[GW (G0W0 from PBE)] HfSiO4 (space group Cmmm, orthorhombic): theoretical bandgap = 3.7 eV; vs lab value: HfSiO4 (amorphous): band gap = 6.0 eV
[HSE06@PBE] YF3 (space group Pnma, orthorhombic), +1.5% equibiaxial strain in (001): theoretical min. direct gap = 9.998 eV